Computed values

| Crystal | Space group | System | Theory | Remark | Result |
|---|---|---|---|---|---|
| a-InGaZnO4 (cooling rate 270 K/ps) | - | O atom (bonded to 3 In and 1 Ga; 3.98 Å from the defect) at an O vacancy (charge +2; the missing O was bonded to 2 In and 2 Zn; nearest metals In at 2.2 Å, In at 2.4 Å, Zn at 2.7 Å, Zn at 2.9 Å and Zn at 3.1 Å) | r2SCAN | not checked against measurements; a learned potential made the glass; without the cell's charged background, about 0.2 eV higher per unit of positive charge; with the core hole its sign may differ | initial-state ΔBE(O 1s) vs. the O mean in the defect-free film 0.51 eV; O 1s BE shift (initial state only, same atom, defective minus pristine) 0.08 eV |
| α-aluminum oxide | R-3c | interstitial Ni atom, +2 charge state with 2 unpaired e⁻ | r2SCAN | - | on-site force constant of Ni along the softest direction 22.6 eV/Å²; on-site force constant of Ni along the intermediate principal axis 22.6 eV/Å²; largest eigenvalue of the on-site force-constant matrix of Ni 31.7 eV/Å² |
| monoclinic HfO2 | P21/c | N on O's site, charge 0, spin 1/2, on the O site with 3 Hf at a mean 2.08 Å, about C1 symmetry | DD-PBE0 on HSE06 geometries | this charge is never the stable one | total spin population on the Hf atoms 0.00 electrons; total spin population on the N atoms 0.84 electrons; total spin population on the O atoms 0.16 electrons |
| an O vacancy with added Cl near the interface of amorphous Al2O3 on bixbyite In2O3(001) | - | 4.7 Å into the bixbyite In2O3 from interface 1 | r2SCAN | one site in one model; not checked against measurements | chlorine binding energy (positive when bound, relative to the free atom) for a charge-conserving reaction at q = +1 2.82 eV; binding energy EB of Cl (free-atom reference, εF = E_VBM of cubic bixbyite In2O3, positive for exothermic binding) 1.08 eV; energy gain on capture of a neutral Cl atom from vacuum (Fermi level at the gap centre of In2O3 in the bixbyite structure, positive if exothermic) 1.91 eV; Eb vs. free Cl atom (EF = Ec of bixbyite In2O3, > 0 if bound) 2.74 eV |
| CH3Cl on the Ni/Si-terminated NiSi(010) surface (b < a < c setting) | - | - | detailed balance with unit sticking on r2SCAN+rVV10//rev-vdW-DF2 | the same calculation in rev-vdW-DF2 missed its lab check on binding energies | lg(k_des/s⁻¹) at T = 200 °C 10.6; lg(k_des/s⁻¹) at T = 300 °C 11.3; lg(k_des/s⁻¹) at T = 400 °C 11.7 |
| bare Si(100), with buckled dimers (p(2×2)) | - | surface Si atom (bonded to 3 Si, and to Si of the adsorbate; 0.3 Å below the adsorbate-free surface's top heavy atom) beside reacted SiHCl3 (split into Cl2HSi (on Si) and Cl (on Si)), coverage 0.85 per nm² | PBEsol ΔSCF on r2SCAN+rVV10 geometries | its lab check passed, but had no case like this; other products may be lower | binding energy Eb of the silicon 2p3/2 level with respect to the vacuum level of the surface without adsorbates (calibrated to one measured line) 104.53 eV; Si 2p3/2 chemical shift referenced to the substrate's own Si 2p3/2 line 0.19 eV |
| fcc Ir(111) / ~10 Å melt-quenched W2N / fcc Ir(111) junction | - | lowest total energy of 3 small trial structures, bottom layer first, close-packed directions parallel, both leads aligned with one another | LAK + Landauer transport | the same calculation in r2SCAN missed its lab check on sharp joins of pure metals; a learned potential made the glass | area-normalized resistance 3.62 fΩ m²; average electron reflection coefficient 87.1 %; conductance per area from the Landauer formula 0.2405 ×10¹⁵ S/m² |
| cristobalite-like germanium diselenide | I-42d | interstitial B atom | HSE06 | a lower state may be missing; the guest may have taken a host atom's site; a charge may not be stable; the host's gap may be too narrow; this method missed its lab check | trap level Et − Ev (+/0) 1.15 eV; trap depth Ec − Et (+/0) 1.34 eV |
| interstitial H2 molecule in a-GaZnO with Ga:Zn = 5:1 | - | mean over sites beside voids | DD-PBE0 + transition-state theory with r2SCAN prefactors | a learned potential made the glass; not checked against measurements | log10(Γ/s⁻¹) for H2 site-to-site hopping via the lowest barrier, q = 0, T = 100 °C -0.2; log10(Γ/s⁻¹) for H2 site-to-site hopping via the lowest barrier, q = 0, T = 250 °C 3.4; log10(Γ/s⁻¹) for H2 site-to-site hopping via the lowest barrier, q = 0, T = 400 °C 5.3 |
| amorphous indium gallium zinc oxide with an atomic ratio of In:Ga:Zn = 1:3:2 | - | O atom (bonded to 2 Ga and 1 Zn; 3.09 Å from the defect) at an O vacancy (charge +2; the missing O was bonded to 1 In and 3 Ga; nearest metals Ga at 2.2 Å, In at 2.3 Å, Ga at 2.5 Å, Ga at 2.6 Å and Ga at 3.0 Å) | HSE06 on r2SCAN geometries | such values missed their lab check; a learned potential made the glass | ¹⁷O C_Q 5.80 MHz |
| 2% biaxially tensile-strained free-standing ML 2H-WS2 containing one W_S defect | - | - | r2SCAN+rVV10 | - | preferred charge state when the Fermi level lies at the middle of the band gap 0.00 e |
| reaction Ru(C6H6)(chd)* → Ru(cyclo[CH2CHCHCHCHCH])(C6H6)* + H* on Ru(0001) precovered with 1.3 chd per nm² | - | 1.59 nm² cell, chd: 1,3-cyclohexadiene | optB88-vdW//rev-vdW-DF2 | the same calculation in rev-vdW-DF2 missed its lab check on clean surfaces' barriers; the search may have missed a lower arrangement of the layer | Ea from the adsorbed reactant 0.85 eV; transition-state energy relative to that on the clean surface, both referenced to the gas phase 0.12 eV |
| gaseous SnCl(NMe2)⁺ | - | doublet, cation of: chloro(dimethylamido)tin | ωB97X-D3(BJ) | a structure keeps a stray imaginary mode | Sn Hirshfeld charge 0.72 e; Cl Hirshfeld charge -0.12 e; Hirshfeld charge on the NMe2 ligand 0.40 e; Hirshfeld spin density on Sn 0.03; Hirshfeld spin density on Cl 0.01; spin population (Hirshfeld) on N(CH3)2 0.97 |
| T2-phase Ta5GeB2 | - | r²SCAN geometry | LAK + Boltzmann transport with a constant mean free path | the same calculation in r2SCAN missed its lab check | ordinary RH at 295 K (H ∥ a, low-field limit, negative if electron-like) 4.51 ×10⁻¹⁰ m³/C; weak-field ordinary Hall constant at 295 K for a c-axis field (positive if hole-like) 4.51 ×10⁻¹⁰ m³/C; ordinary Hall coefficient R0 in the weak-field limit at 295 K, averaged over directions (negative for electron-like carriers) 4.51 ×10⁻¹⁰ m³/C |
| breakdown of the cyclopentadienyl complex Al(N(CH3)2)2(Cp) into Al(N(CH3)2)(Cp) and N(CH3)2 (all adsorbed) on the aluminum/cobalt-terminated (110) face of CoAl | - | - | optB88-vdW//rev-vdW-DF2 | the same calculation in rev-vdW-DF2 missed its lab check | Ea,app (from the gas-phase reactant) -2.52 eV |
| silicon-rich hydrogenated amorphous silicon nitride (SiN:H) with 13% H (modelled as Si52N56H16) | - | reaction Si-Si + HF → Si-F + H-Si of one molecule with one Si-Si bond, mean over 3 typical bonds | r2SCAN on r2SCAN+rVV10 geometries | barely checked against measurements; the glass is a bond-switching model; probably about 0.2 eV too low, to judge by coupled cluster on molecules; many such bonds gave no path | saddle-point energy (isolated molecule + pristine glass taken as zero) 1.65 eV; activation energy relative to the molecule's lowest-energy state next to the bond 1.78 eV |
| Ta adatom on the Si-terminated Ta2Si(211) surface (CuAl2 structure) | - | lowest-energy surface reconstruction found within the (1×1) cell | r2SCAN | not checked against measurements; may include the magnetism of the slab's underside; uses lower magnetic states in which it wasn't relaxed; this form of the face wouldn't be stable in equilibrium | ν0 along [-111] from the Vineyard formula 2.6 THz; abs(ν‡), imaginary mode at the transition state, along [-111] 1.9 THz |
| amorphous indium gallium zinc oxide with an atomic ratio of In:Ga:Zn = 4:2:3 | - | O atom (bonded to 3 In and 1 Ga at 1.84 to 2.39 Å), defect-free, melt-quenched sample 1 | HSE06 on r2SCAN geometries | such values missed their lab check; a learned potential made the glass | ¹⁷O C_Q -2.79 MHz |
| an isolated pair of neutral P and Ti atoms | - | lowest electronic state found, relative to the separate atoms | scalar-relativistic PBE0 | not checked against measurements | interaction energy at a separation of 1.6 Å 2.072 eV; interaction energy at a separation of 1.8 Å -1.516 eV; interaction energy at a separation of 2 Å -2.572 eV |
| amorphous indium gallium zinc oxide with an atomic ratio of In:Ga:Zn = 1:1:4 | - | Zn atom (bonded to 5 O at 1.94 to 2.23 Å), defect-free, melt-quenched sample 3 | r2SCAN with semicore states | such values missed their lab check; a learned potential made the glass | nuclear quadrupole coupling constant C_Q of ⁶⁷Zn 15.4 MHz |
| gaseous Mo(O)Et⁻ | - | triplet, anion of: ethyloxomolybdenum | B2GP-PLYP-D3(BJ)//ωB97X-D3(BJ) | a ground state's spin is unsure; spin-contaminated | electronic energy of the quintet relative to the triplet 0.09 eV |
| gas-phase dissociative electron attachment e⁻ + Zr(OiPr)3 → Zr(OiPr)2 + OiPr⁻ | - | - | B2GP-PLYP-D3(BJ)//ωB97X-D3(BJ) | not checked against measurements; a ground state's spin is unsure | thermochemical reaction threshold ΔE(0 K) 3.62 eV |
| threefold-coordinated Si atom with one dangling bond and three C neighbours, near the interface between SiO2 and the polar (0001) and (000-1) faces of 4H-SiC (model no. 2) | - | 0.8 Å from the SiO2/4H-SiC(0001) Si-face interface (interface 1), on the 4H-SiC side | HSE06 | one site in one model; this method failed its lab check | thermodynamic transition level ε(+1/0) relative to the 4H-SiC valence band maximum 1.77 eV; thermodynamic transition level ε(0/-1) relative to the 4H-SiC valence band maximum 2.93 eV |
| Ru(EtCp)2 adsorbed on bare Cu2O(111) | - | coverage 0.81 × 10¹⁴ cm⁻², molecular state | ωB97M-V//r2SCAN+rVV10 | not checked against measurements; the surface is metastable, as it has a lower form | adsorption energy (negative if bound) -1.78 eV |
| the gas-phase dissociation Fe(PF3) → Fe + PF3 | - | - | ωB97M-V//ωB97X-D3(BJ) | not checked against measurements; a ground state's spin is unsure | BDE(0 K) -0.23 eV |
| amorphous Ta2O5 surface bearing 4.7 OH groups per nm² | - | reaction [C2H3O2]* + Ru(tmm)(CO)3 → [C2H3O2]Ru(tmm)(CO)2* + CO (Ru(tmm)(CO)3 = tricarbonyl(trimethylenemethane)ruthenium) at a full inhibitor layer of acetic acid (bound by AcOH + OH* → C2H3O2* + H2O; 3.9 per nm²), less one molecule per cell,, 1.27 nm² slab cell, gas phase at 10 Pa | transition-state theory on ωB97M-V//r2SCAN+rVV10 | not checked against measurements; from a constrained structure, not a true saddle; one patch of a glass that a learned potential made; the slab has a lower form; with estimated vibrations | Arrhenius activation energy at 250 °C, relative to the adsorbed state 1.83 eV; log10 of the forward rate constant from the adsorbed state (s⁻¹) at 250 °C -4.9; log10 kr (reverse reaction, kr in s⁻¹) at 250 °C 7.3; log10 of the reactive sticking coefficient at 250 °C -11.9 |
| TiF3 | Pm-3m | - | RPBE//rev-vdW-DF2 | not checked against measurements; open d shells are described poorly without a U | ΔfG at T = 200 °C, harmonic, referenced to Ti(s) + F2(g) at p(F2) = 1 bar -2.943 eV per atom; ΔfG at T = 300 °C, harmonic, referenced to Ti(s) + F2(g) at p(F2) = 1 bar -2.883 eV per atom; ΔfG at T = 400 °C, harmonic, referenced to Ti(s) + F2(g) at p(F2) = 1 bar -2.824 eV per atom |
| SiO2 on (001) silicon | - | O atom (bonded to 2 Si at 1.61 to 1.64 Å with an angle of 152°; 2.1 Å from the defect's centre; 0.9 Å into the amorphous SiO2 from the interface) at an O vacancy (charge 0; 0.3 Å into the Si from the interface) in a stack | PBEsol ΔSCF on HSE06 geometries | atoms' shifts narrowly missed their lab check; one small model of the interface | O 1s BE shift (reference: mean peak position inside the amorphous SiO2, defect absent) -0.97 eV; initial-state contribution to the O 1s core-level shift relative to the mean line position inside defect-free amorphous SiO2 0.04 eV; final-state relaxation component of the oxygen 1s photoemission shift from the average line inside the amorphous SiO2 before the defect is introduced -1.01 eV |
| interstitial B at the coincidence interface of B20 CoSi(001) with O-terminated α-quartz SiO2(0001) | - | preferred interstitial site, one solute in every 1.54 nm², 8:7 surface cells coincident, 0° twist, SiO2 lattice strained by 2.9% and 1.8% | r2SCAN | not checked against measurements; an idealized interface, with no sites tried inside the SiO2; the partner has distorted; the host has moments that may be an artifact; the interface was relaxed in a higher electronic state | interstitial segregation energy with respect to bulk CoSi (negative if segregation is exothermic) -3.30 eV |
| a free-standing (001) film of 6 cation layers cut from monoclinic (P21/c) ZrO2 | - | at +3% biaxial strain, bare | r2SCAN+rVV10 | the same calculation in HSE06 missed its lab check; the k-mesh can miss a band edge | depth of the bulk valence band maximum below the average of the two surface vacuum levels 7.39 eV |
| amorphous ternary oxide containing indium and gallium in a mole ratio of 3 to 1 | - | O atom (bonded to 2 In and 2 Ga; 2.90 Å from the defect) at an O vacancy holding one H (charge +1; as H on metal; the missing O was bonded to 2 In and 1 Ga; nearest metals Ga at 1.8 Å, In at 2.6 Å, In at 2.6 Å, Ga at 2.9 Å and In at 3.6 Å) | LAK on r2SCAN geometries | such values missed their lab check; a learned potential made the glass | ¹⁷O C_Q -2.95 MHz |
| dissociation of adsorbed SiH4 into adsorbed SiH3 and an adsorbed H atom on Si-terminated MnP-type RhSi(011) (axes b < a < c) | - | - | r2SCAN+rVV10//rev-vdW-DF2 | not checked against measurements | reaction energy with each species adsorbed separately -1.13 eV |